Computed values

Compound; Space group; Case; Method; Remark; Result; experiment
InBN₂; No. 160; -; SCAN; -; volume 11 Å³/atom; -
ZnHg₂SnTe₄; No. 160; -; vdW-DF2; -; volume 41 Å³/atom; -
CoZrSi; No. 186; -; r2SCAN; -; "density 6.575 g/cc; average nearest-neighbor distance ⟨d_NN⟩ 2.441 Å; lattice constant a 3.981 Å; lattice parameter c 6.560 Å; mean bond length between the Co site and its 7 nearest neighbours 2.536 Å"; -
TlIF₆; No. 166; -; LDA; -; direction-averaged hole mass m_h (harmonic mean) 3.368 m0; -
GaCoSc₂Ge; No. 12; ε_[100] = -4.5%, uniaxial; r2SCAN; -; "lattice constant a 9.366 Å; lattice parameter b 4.043 Å; lattice parameter c 9.750 Å; density 5.777 g/cc; average nearest-neighbor distance ⟨d_NN⟩ 2.487 Å; min. Co–1NN distance 2.358 Å"; -
FePbIn₂Cl₆; No. 148; ε_[112̄0] = -2.4%, uniaxial; PBEsol; -; net spin moment 0.4 μB/atom; -
Cs2MoBr5I; I4mm; -; OFR2; -; "density of electronic states g(E) within roughly 0.2 eV on either side of the Fermi level 0.667 states/eV per atom; spin polarization P close to the Fermi level 100 %; maximum site-projected spin moment 1.712 Bohr magnetons"; -
Ge₃ZnS₃Se; No. 160; -; PET-OMat-S (machine-learned potential); doubtful: it relaxed to a cell whose proportions differ from the given one's by over 8%; volume 22 Å³/atom; -
SnCdPb₂S₄; No. 99; -; LAK; doubtful: it includes the strain energy of another functional's geometry; formation energy -0.7 eV per atom; -
Lu2AuCu; Pmc21; -; HSEsol; -; volume 21 Å³/atom; -
Al₃Rh₅; No. 65; ε_biax = +1% in the (001) plane; MACE-MPA-0 (machine-learned potential); -; volume 14 Å³/atom; -
GaTiMoC; No. 164; -; PBEsol; without LO-TO splitting; ω_max(Γ) 661 1/cm; -
Y₂Ca₆O; No. 225; -; PBEsol; -; formation energy -0.4 eV per atom; -
iridium trioxide; No. 167; ε_biax = +2% in the (112̄0) plane; r2SCAN; -; "density of electronic states g(E) within roughly 0.2 eV on either side of the Fermi level 0.492 states/eV per atom; avg. in-plane stress (+ = tension) 5.867 GPa"; -
Ni₃Sb; No. 139; -; PBEsol; -; formation energy -0.2 eV per atom; Ni3Sb (δ, Pmmn): formation enthalpy -75.3 kJ/mol, or -0.195 eV/atom
SnTaZrS₆; No. 8; ε_biax = +0.5% in the (001) plane; rev-vdW-DF2; -; volume 22 Å³/atom; -